Computed values

Al2In2NAsSb2 [Fmm2]
functional: MACE-MPA-0 (machine-learned potential)
remark: doubtful: it relaxed to a cell whose proportions differ from the given one's by over 8%
formation enthalpy: -0.18 eV atom⁻¹